First-principles data

MgBe6C2N2 (R-3m, #166)
functional: AFQMC on cohesion (against r²SCAN)
AFQMC correction to the cohesive energy: -0.24 eV/atom

Li4IrO4 (I4/m, #87)
functional: r2SCAN
net magnetization: 0.0 μB per atom

Li5NiN2 (P6/mmm, #191)
functional: r2SCAN
largest atom-resolved magnetic moment: 0.73 μ_B
saturation magnetisation μ_0M_s: 0.14 T
magnitude of the spin polarisation P at the Fermi energy: 97 %
ferromagnetic stabilization energy relative to the lowest competing magnetic order: 7 meV per magnetic atom

Mn2Co4AlSi (P4/mmm, #123)
functional: r2SCAN
net magnetization: 1.1 μB per atom